At the r²SCAN with semicore states level, an O atom (bonded to 1 In, 1 Ga and 1 Zn at 1.84 to 2.03 Å) in amorphous InGaZnO4 quenched at 270 K/ps (defect-free, quenched sample 8) (remark: such values missed their lab check; a learned potential made the glass) shows a quadrupole coupling C_Q of ¹⁷O of 4.84 MHz.